DFT results

| Compound | Symmetry | System | Functional | Magnetization M [μ_B/atom] |
|---|---|---|---|---|
| Co4GaGe3 | R3 | - | DFT (PBEsol) | 0.12 |
| Sr2TiRuO6 | P4/mmm | P = 10 GPa | r2SCAN meta-GGA | 0.20 |